HSE06 hybrid DFT predicts that Sc_Hf in HZO (HfZrO4) (Pc, monoclinic) (polar orthorhombic polymorph, (001) planes occupied alternately by hafnium and zirconium, defect with net charge 0, electron spin 1/2 and symmetry close to C1) (remark: a lower, rearranged state exists) has a combined contribution of all hafnium atoms to the net spin magnetisation of -0.01 electrons, a combined contribution of all oxygen atoms to the net spin magnetisation of 1.04 electrons, a combined contribution of all scandium atoms to the net spin magnetisation of -0.01 electrons and a combined contribution of all zirconium atoms to the net spin magnetisation of -0.02 electrons.
DD-PBE0 on HSE06 geometries gives La on Hf's site next to a vacancy of O in HfSiO4 (I41/amd) (charge 0, spin 1/2, about Cs symmetry) (remark: this charge is never the stable one) a combined contribution of all hafnium atoms to the net spin magnetisation of 0.05 electrons, a combined contribution of all lanthanum atoms to the net spin magnetisation of 0.08 electrons, a combined contribution of all oxygen atoms to the net spin magnetisation of 0.31 electrons and a combined contribution of all silicon atoms to the net spin magnetisation of 0.56 electrons.
PBEsol on HSE06 geometries gives the La_Hf-S_O associate in monoclinic hafnium oxide (P21/c, monoclinic) (0 charge state, spin-1/2, at the O site with 3 Hf neighbors at an average distance of 2.08 Å, near-C1 symmetry) (remark: this charge is never the stable one) a combined contribution of all hafnium atoms to the net spin magnetisation of 0.02 electrons, a combined contribution of all lanthanum atoms to the net spin magnetisation of 0.03 electrons, a combined contribution of all oxygen atoms to the net spin magnetisation of 0.46 electrons and a combined contribution of all sulfur atoms to the net spin magnetisation of 0.50 electrons.
PBEsol on HSE06 geometries gives the Hf_Zr-O_i associate in monoclinic zirconia (P21/c, monoclinic) (defect charge -1, electron spin 1/2, point symmetry ~C1) (remark: this charge is never the stable one) a combined contribution of all hafnium atoms to the net spin magnetisation of 0.00 electrons, a combined contribution of all oxygen atoms to the net spin magnetisation of 1.03 electrons and a combined contribution of all zirconium atoms to the net spin magnetisation of -0.02 electrons.
DD-PBE0 on HSE06 geometries predicts that the Hf_In-v_In associate in bixbyite indium oxide (charge state -1, total spin 1/2, In sites with CN = 6 (avg. In–O 2.18 Å) and CN = 6 (avg. 2.19 Å), point group ≈ C1) (remark: this charge is never the stable one) has a combined contribution of all hafnium atoms to the net spin magnetisation of 0.00 electrons, a combined contribution of all indium atoms to the net spin magnetisation of -0.02 electrons and a combined contribution of all oxygen atoms to the net spin magnetisation of 1.02 electrons.
PBEsol on HSE06 geometries gives Hf on La's site next to a vacancy of O in hexagonal La2O3 (P-3m1) (charge 0, spin 1/2, on the O site with 4 La at a mean 2.39 Å, about Cs symmetry) (remark: this charge is never the stable one) a combined contribution of all hafnium atoms to the net spin magnetisation of 0.10 electrons, a combined contribution of all lanthanum atoms to the net spin magnetisation of 0.54 electrons and a combined contribution of all oxygen atoms to the net spin magnetisation of 0.36 electrons.
HSE06 hybrid DFT predicts that the Hf_Si-S_O associate in α-quartz silica (P3221, trigonal) (defect charge -1, electron spin 1/2, point symmetry ~C1) (remark: this charge is never the stable one) has a combined contribution of all hafnium atoms to the net spin magnetisation of 0.41 electrons, a combined contribution of all oxygen atoms to the net spin magnetisation of 0.25 electrons, a combined contribution of all sulfur atoms to the net spin magnetisation of 0.12 electrons and a combined contribution of all silicon atoms to the net spin magnetisation of 0.22 electrons.